formula & symmetry & expt. & method & G-modulus [GPa] & modulus of elasticity [GPa] \\
\hline
GdIrAl2 & Cmcm, #63 & - & r2SCAN & 50 & 128 \\
MnCo4Ga3 & Fmm2, #42 & - & r2SCAN & 96 & 241 \\
ThMn3Al2 & P6/mmm, #191 & - & r2SCAN & 59 & 141 \\
CdSnGeAsP & P1, #1 & - & r2SCAN & 30 & 78 \\
tetragonal W5Si3 & - & - & r2SCAN & 137 & 354 \\
Ca4AuZn3 & P4/mmm & - & r2SCAN & 24 & 60 \\
pyrite-type RhTe2 & - & - & PBEsol & 57 & 146 \\
BaMg4Ge2 & P42/mnm & - & r2SCAN & 31 & 76 \\
TiNbB3 & Cmcm & - & r2SCAN & 235 & 545 \\
Nb4Ga2C & Fd-3m, #227 & - & r2SCAN & 111 & 281 \\
Mg2GeO4 & Imma, #74 & Mg2GeO4 (spinel, Fd-3m): shear modulus = 110 GPa (single crystal, 298 K) & r2SCAN+rVV10 & 101 & 251 \\
rhombohedral Al4C3 & - & - & r2SCAN+rVV10 & 124 & 301 \\
LaMg2Si2 & P4/mmm & - & r2SCAN & 54 & 128 \\
LiNb2Se4 & P-3m1, #164 & - & r2SCAN & 29 & 72 \\
TbNiGe & Pnma, #62 & - & r2SCAN & 61 & 156 \\
Ni13Ir3 & Amm2, #38 & - & r2SCAN & 109 & 282 \\
Hf2Ni3Si4 & Cmce, #64 & - & r2SCAN & 105 & 266 \\
Mn5Fe & P4/mmm, #123 & - & r2SCAN & 54 & 133 \\
Y4Pt3 & R-3, #148 & - & r2SCAN & 23 & 64 \\
Li5Ba2Cd12 & R-3m, #166 & - & r2SCAN+rVV10 & 17 & 45 \\
ZrMoMn & Cmcm, #63 & - & r2SCAN & 65 & 170 \\
Ca3BN3 & P4/mmm, #123 & - & r2SCAN+rVV10 & 29 & 79 \\
Ce2Ni4Ga3 & Cmce, #64 & - & r2SCAN & 38 & 104 \\
CoGa2S4 & I-4 & - & r2SCAN+rVV10 & 32 & 80 \\